Computed values

formula, space group, system, theory, remark, result
tetragonal CaO4Pt2, #131, "Sb-for-Pt substitution, 1 in 8", r²SCAN, -, N(E) within ~0.4 eV of EF 0.524 states/eV per atom
Mg4AuZn3, R-3m, "Pt substituting for Au, 1 in 4", r²SCAN, -, N(E) within ~0.4 eV of EF 0.288 states/eV per atom
triclinic Au2B6Ni10Sr, #1, far pair, rev-vdW-DF2, -, N(E) within ~0.4 eV of EF 0.462 states/eV per atom
cubic InMgSc2, #225, "Zn-for-Mg substitution, 1 in 8", HSE06, -, N(E) within ~0.4 eV of EF 0.570 states/eV per atom
tetragonal CHfN3Zr3, #99, "neutral Zr vacancy (next to 4 C and 2 N), 32-atom cell", r²SCAN, -, N(E) within ~0.4 eV of EF 0.207 states/eV per atom
1T-Se2V, #164, -, LDA, -, N(E) within ~0.4 eV of EF 0.720 states/eV per atom; electron spin polarization in an energy window around EF 20.05 %; maximum local spin moment 0.855 Bohr magnetons
trigonal BaCaCu2Si2, #164, -, optB86b-vdW, -, N(E) within ~0.4 eV of EF 0.605 states/eV per atom
orthorhombic Sc7SiZr, #42, -, r²SCAN, -, N(E) within ~0.4 eV of EF 1.387 states/eV per atom; alloy formation enthalpy from the I4/mmm parent compounds Sc8Si and Zr8Si -1.068 meV/atom
tetragonal Ag2Cu4NiZn, #123, -, LDA, -, N(E) within ~0.4 eV of EF 0.371 states/eV per atom
orthorhombic CuGa4Pt3Y2, #21, "Sc-for-Y substitution, 1 in 6", r²SCAN, -, N(E) within ~0.4 eV of EF 0.500 states/eV per atom
triclinic Ba5Ca4Sr4, #2, -, vdW-DF2, -, N(E) within ~0.4 eV of EF 1.457 states/eV per atom
orthorhombic Ag, #63, -, PBEsol, -, N(E) within ~0.4 eV of EF 0.270 states/eV per atom
hexagonal Ag2Al3Ni, #187, "neutral Al vacancy (3-fold site), 24-atom cell", PBEsol, -, N(E) within ~0.4 eV of EF 0.358 states/eV per atom
Mg2YAu2, I4/mmm, "Cu substituting for Au, 1 in 10", MS0, -, N(E) within ~0.4 eV of EF 0.507 states/eV per atom
L10 CoPt, -, "Li-for-Pt substitution, 1 in 16", PBEsol, -, N(E) within ~0.4 eV of EF 1.188 states/eV per atom; electron spin polarization in an energy window around EF -55.52 %; net spin magnetisation per cell 35.04 Bohr magnetons; maximum local spin moment 1.866 Bohr magnetons
tetragonal Ge2Ir2U, #139, "Pt-for-Ir substitution, 1 in 10", BEEF-vdW, not the ground state, N(E) within ~0.4 eV of EF 1.316 states/eV per atom; electron spin polarization in an energy window around EF 63.36 %; net spin magnetisation per cell 12.87 Bohr magnetons; maximum local spin moment 2.326 Bohr magnetons
cubic CrFeTa2, #225, -, r²SCAN, -, N(E) within ~0.4 eV of EF 0.431 states/eV per atom
orthorhombic CuGe3V12, #47, -, PBEsol, -, N(E) within ~0.4 eV of EF 1.286 states/eV per atom
hexagonal Al3CoTa2, #194, "neutral Co vacancy, 36-atom cell", optPBE-vdW, -, N(E) within ~0.4 eV of EF 0.722 states/eV per atom
cubic AgAl6Cu, #225, "Pt-for-Cu substitution, 1 in 4", HSE06, doubtful, N(E) within ~0.4 eV of EF 0.330 states/eV per atom
tetragonal AuCa2NPt, #123, "P-for-N substitution, 1 in 8", r2SCAN+SOC, -, N(E) within ~0.4 eV of EF 0.402 states/eV per atom
rhombohedral N2ScZr, #166, "O-for-N substitution, 1 in 14", PBEsol, -, N(E) within ~0.4 eV of EF 0.240 states/eV per atom
triclinic CNTi2, #2, -, HSE06, -, N(E) within ~0.4 eV of EF 0.253 states/eV per atom
trigonal CuMgSi, #157, -, r2SCAN+D3(BJ), -, N(E) within ~0.4 eV of EF 0.372 states/eV per atom